First-principles data

amorphous InGaZnO4 of low density (5.24 g/cm³), mean spectrum of 8 random O atoms, defect-free, quenched sample 2, 1 eV broadening, energy scale calibrated to ZnO's measured peak | r2SCAN with half a core hole (remark: such values missed their lab check; a learned potential made the glass) | oxygen K-edge XAS onset (0.25 Mb cross-section threshold): 532.21 eV | E_centroid (O K-edge XAS, 528–548 eV): 538.86 eV | energy position E_max of the only O K-edge XAS maximum: 535.2 eV